Simulation summary

PBEsol predicts that the (023) surface of Zr4SiN2 [Cmcm] has an electron work function of 3.46 eV.
r2SCAN predicts that the (011) surface of Ta3Nb2Ru [Imma] has an electron work function of 3.99 eV.
r2SCAN predicts that the (120) surface of Ti5Si4 [Pnma] has an electron work function of 4.01 eV.
r2SCAN gives Sc5GeS5(1 0 1) [No. 12] an electron work function of 3.76 eV.
r2SCAN predicts that Ho2InSe(1 0 1) [No. 63] has an electron work function of 3.52 eV.
RPBE gives ReGe2(2 0 -1) [No. 12] an electron work function of 4.36 eV.
r2SCAN gives Ho4Tl5(10-11) [No. 193] an electron work function of 3.58 eV.
r2SCAN+rVV10 gives Mg2Ni3Si Laves phase(20-25) (ISPIN = 1) an electron work function of 4.00 eV.